Computed values

* amorphous In-Ga oxide (In:Ga = 1:1), In atom (neighbours O at 2.05, 2.09, 2.12, 2.18 and 2.19 Å; nearest metal Ga at 3.12 Å; 4.66 Å from the defect) at an O vacancy (charge +1; the missing O was bonded to 3 Ga; nearest metals Ga at 1.8 Å, Ga at 2.5 Å, Ga at 2.7 Å, In at 3.0 Å and Ga at 3.3 Å): HSE06 on r²SCAN geometries (remark: not checked against measurements; a learned potential made the glass; it may ionize in a larger cell; this method's Ga and In couplings were 30 to 70% too small in two measured radicals; the isotropic part lacks core polarization; this form is never the stable one in HSE06) isotropic ¹¹⁵In hyperfine coupling 173 MHz, principal ¹¹⁵In hyperfine value (smallest in size) 170 MHz, principal ¹¹⁵In hyperfine value (middle in size) 170 MHz, principal ¹¹⁵In hyperfine value (largest in size) 180 MHz
* CN overlayer on NiAl(110) with both Al and Ni exposed, periodic surface cell of 0.94 square nanometres: r²SCAN+rVV10//rev-vdW-DF2 (remark: not checked against measurements; at best metastable in rev-vdW-DF2; lies above a mixture of thinner and denser layers in rev-vdW-DF2; may be far too high, as forms that rebuild the surface were set aside) mean formation energy per adsorbate (11.7 per nm², against CH4(g), NH3(g) and H2(g)) 3.39 eV